Simulation summary

| Compound | Space group | Case | Theory | Remark | Result |
|---|---|---|---|---|---|
| Pb$_2$Ge$_3$ | R$\bar{3}$m | - | PET-MAD-S 1.6 (machine-learned potential) | doubtful: it relaxed to a cell whose proportions differ from the given one's by over 8%; without LO-TO splitting | ω$_{max}$(Γ) 267 cm^-1 |
| SrIr2B2 | Fddd | - | rMS-RPBEl | - | formation energy -0.5 eV/atom |
| Rb2Cs2ThO4 | C2/m | - | DFT-PBEsol | - | V/N 24 Å³/atom |
| Co$_5$NiTi | P4/mmm | - | DFT-PBEsol | - | net spin moment 1.0 μ_B/atom |
| Zr$_3$Ca$_2$SrN$_6$ | C2/m | - | MS2 | doubtful: it includes the strain energy of another functional's geometry | formation energy -1.6 eV/atom |
| Cu5Al | P-62m | - | DFT-HSE06 | - | DOS near E$_F$ (about ±0.2 eV) 0.223 states/eV per atom |
| Pd3Zn | Pm-3m | +1.5% biaxial strain in the (001) plane, other dimensions held | PET-OMAD-S (machine-learned potential) | - | strain energy E$_s$ 6.327 meV atom⁻¹; mean in-plane stress (negative in compression) 4.588 GPa |
| MgSn$_3$O$_4$ | Amm2 | +4.5% shear deformation between [010] and [100] | rVV10 | without LO-TO splitting | ω$_{max}$(Γ) 552 cm^-1 |
| Au$_2$RhBa | R$\bar{3}$m | - | r²SCAN+SOC | - | DOS near E$_F$ (about ±0.2 eV) 0.616 states/eV per atom; mean magnitude of the group velocity on the Fermi surface 4.642 10⁵ m/s |
| CsHO | Cmc2$_1$ | lattice parameters set to RbHO values | DFT-PBEsol | without LO-TO splitting | ω$_{max}$(Γ) 3123 cm^-1 |
| TaLi$_2$NaO$_4$ | C2/m | - | r²SCAN+D3(BJ)-ATM | - | average ε$_∞$ 3.516; directionally averaged long-wavelength refractive index 1.875 |
| GaZn$_2$Sc$_3$ | P$\bar{3}$m1 | (0001) plane strained biaxially by +1.6%, remaining dimensions unchanged | DFT-r2SCAN | - | minimum optical phonon frequency ω$_{min}$ at the Γ point (imaginary modes negative) 100.5 cm^-1 |
| Zn$_2$GeTe$_4$ | I$\bar{4}$2m | uniaxial [100] strain of +1.5%, laterally clamped | MACE-MPA-0+D3(BJ) (machine-learned potential) | - | strain energy E$_s$ 0.847 meV atom⁻¹; axial stress under uniaxial loading (tensile positive) 0.606 GPa |
| SnLaAg | I4/mmm | - | AM05 | doubtful: it includes the strain energy of another functional's geometry | formation energy -0.5 eV/atom |
| AgRu$_2$W | Cmcm | lattice parameters set to WRu$_2$Ir values | DFT-PBEsol | - | resistivity ρ at 300 K 49 μΩ cm |
| Cu$_2$MgCa$_3$ | P4/mmm | - | DFT-r2SCAN | - | lattice parameter along the a axis 3.533 angstrom; length of lattice vector c 12.04 angstrom; density ρ 3.001 g/cm3; average nearest-neighbour interatomic distance 3.130 angstrom; avg. distance from Cu to its 8 NNs 3.061 angstrom |